{"compound": "SiO₂(101) (α-cristobalite, 4.9 single silanols/nm²)", "system": "reaction O-SiH(NMe2)2* + OH → O-SiH(NMe2)(OH)* + NMe2 (ligand's substitution by a radical; following O-H* + SiH(NMe2)3 → O-SiH(NMe2)2* + HNMe2; the grafted Si is bonded to one O of the surface), 1.63 nm² cell", "method": "r²SCAN+rVV10", "computed band gap of the thin slab before the reaction step (surface states included) [eV]": 4.43, "computed thin-slab Eg at the TS including surface states [eV]": 2.62, "computed thin-slab band gap with surface states for the product surface after any gaseous product has desorbed [eV]": 5.02}